Calculated properties

amorphous InGaZnO₄ with a low mass density of 5.24 g cm⁻³, In atom (bonded to 6 O at 2.10 to 2.50 Å), non-defective cell, melt-quench realization 2 by r2SCAN (remark: such values missed their lab check, which had only other elements; a learned potential made the glass) -> C_Q(¹¹⁵In) -246 MHz, asymmetry ηQ of the quadrupole coupling tensor 0.35